compound; symmetry; system; functional; remark; result
Y2Si2O7; P21/m; +1% uniaxial strain along [100]; HSE06@PBE; -; calculated band gap 7.06 eV
F₂OSn₂; C2/m; -; LDA; doubtful: the k-points may have missed a band edge, or a crossing of bands; hole mass (harmonic mean over directions) 0.757 m_e
MoO₉W₂; Cmmm; -; PBE; doubtful: it includes the strain energy of another functional's geometry; formation energy -2.02 eV/atom
C₈GeSi₇; P3m1; +2% strain applied along the [0001] axis; rVV10; -; calculated band gap 2.01 eV
C₂TiV; P4/mmm; -; PBE; -; volume 9.5 Å³/atom
Co₂Fe₃; I4/mmm; -; PET-OMat-S (machine-learned potential); -; lowest optical phonon at the zone centre (negative if imaginary) 164.7 cm⁻¹
AlGaN₂; P3m1; -1.5% biaxial strain parallel to (0001); HSE06@PBE; -; calculated smallest direct gap 3.794 eV
Al₁₀Eu₂Os₃; P4/mbm; -; PBE+U; -; largest spin moment on one atom 6.660 μB
LaBaPI2; P-6m2; at 6 GPa; PBEsol; doubtful: the gap is so narrow that the bands may be crossed or inverted; calculated smallest direct gap 0.289 eV
HfO₈Si₃; P4̄m2; -; PBEsol; doubtful; hole mass (harmonic mean over directions) 1.733 m_e
HfMoN₂; P4/mmm; same cell size and shape as HfZrN₂; PBEsol; without LO-TO splitting; highest zone-center phonon 403 cm-1
Bi2Mn2O3Se2; I4/mmm; +3% uniaxial strain along [100]; HSE06; not the ground state; largest spin moment on one atom 4.049 μB